Calculated properties

Crystal  Space group  Theory  Maximum spin moment within an atomic sphere [μB]  Splitting between spin-up and spin-down bands averaged over the top 1 eV of filled states [eV]  Average spin splitting within 1 eV above the conduction band minimum [eV]  Energy change from the most favourable altermagnetic order to the most favourable competing order [meV per magnetic atom]
Sr2MoO4  Pbca  r²SCAN+U  1.01  0.015  0.026  -0.3